First-principles data

Pb2Cd5SeTe6 in R3m was studied in PBEsol, where its density of electronic states g(E) within roughly 0.4 eV on either side of the Fermi level equals 0.340 states/eV per atom.
intermetallic NbV2W9 in Immm (+5.4% shear deformation between [010] and [001]) was studied in HSE12s, where its density of electronic states g(E) within roughly 0.4 eV on either side of the Fermi level equals 0.359 states/eV per atom, its strain energy per atom equals 15.12 meV per atom and its τ equals 5.626 GPa.